Simulation summary

With PBEsol, we obtain for CaSnO$_{2}$S (P4mm) (remark: doubtful) a hole mass (harmonic mean over directions) of 1.148 m_e.